First-principles data

| formula | case | theory | remark | result |
|---|---|---|---|---|
| AlH2F adsorbed on Al/Co-terminated CoAl(110) | - | optB88-vdW//rev-vdW-DF2 | the same calculation in rev-vdW-DF2 missed its lab check | adsorption energy E_ads (negative = bound) -3.25 eV; formation energy w.r.t. Al(s) + HF(g) + H2(g) -3.92 eV |
| SiF3/hydroxylated α-Al2O3(0001), bridging OH density 15.3 nm⁻² | coverage 0.73 per nm², intact | RPBE-D3//r²SCAN+rVV10 | not checked against measurements | adsorption energy (negative if bound) -0.76 eV |